| formula | system | method | remark | result |
|---|---|---|---|---|
| fluorine-terminated TiN(111) with fluorine on every site that the next nitrogen layer would occupy | reaction Mo(CO)6 → Mo(CO)5* + CO, 0.93 nm² surface unit cell | r²SCAN+rVV10 | not checked against measurements | reaction energy from the separated reactants to the adsorbed products 0.73 eV; ΔE_rxn (separated reactants → separated products) 0.91 eV; E_des of the gaseous product 0.18 eV |
| the reaction Co(CH2CHCH)(CO)3* → Co(CO)3* + CH2CHCH* on Co/Si-terminated CoSi(100) | - | harmonic transition-state theory on r²SCAN+rVV10//rev-vdW-DF2 | the same calculation in rev-vdW-DF2 missed its lab check on barriers; no saddle, as the path falls straight to the products; the slab's lower magnetic state isn't used | 300 °C reverse rate constant per site at unit coverages, log10(k/s⁻¹) 4.4 |
| tetragonal P42/nmc phase of ZrO2 with 1.56% of the O sublattice left vacant without charge compensation | sharing the in-plane lattice of the polar phase's (001) film at +2% biaxial strain, in the orientation where its own energy is lowest, Zr32O63 computational cell | r²SCAN+rVV10 | the tetragonal cell is distorted, and is tetragonal only on average | density 5.786 g/cm^3; effective frequency of the polar lattice vibrations 356 cm-1 |
| splitting of the germanium–oxygen bond in Ge(OH)3-OH by the joint action of HF and the H3O⁺ cation in water | 3 extra explicit H2O, [preassociated etchant] = 1 M, associative mechanism | LC-ωPBE-D3(BJ)/SMD//B3LYP-D4 | this method missed its lab check | Gibbs free energy of association of the separated reactants into the reactant complex at 25 °C 26.4 kJ mol⁻¹; G(TS1) − G(separated reactants) for Ge–F bond formation with H transfer at 25 °C 43.7 kJ mol⁻¹; ΔG for forming the first intermediate, an adduct, from the separate reactants at 25 °C 35.4 kJ mol⁻¹; ΔG of the second intermediate vs. separated reactants (adduct, 25 °C) 16.2 kJ mol⁻¹; relative free energy ΔG of the adduct INT3 at 25 °C with the separated reactants as reference 5.7 kJ mol⁻¹; G(TS3, Ge-O breaking) − ΣG(isolated reactants) at 25 °C 23.7 kJ mol⁻¹ |